| crystal | case | functional | remark | ¹⁷O C_Q [MHz] |
|---|---|---|---|---|
| amorphous mixed oxide of indium, gallium and zinc in the atomic proportions 5:1:3 | O atom (bonded to 2 In and 2 Zn; 3.69 Å from the defect) at an O vacancy (charge 0; the missing O was bonded to 2 In and 2 Zn; nearest metals Zn at 1.6 Å, Zn at 1.7 Å, In at 2.0 Å, In at 2.3 Å and Ga at 3.3 Å) | LAK on r²SCAN geometries | such values missed their lab check; a learned potential made the glass; the structure isn't a minimum in HSE06; the sign means little, as η is near 1 | -1.06 |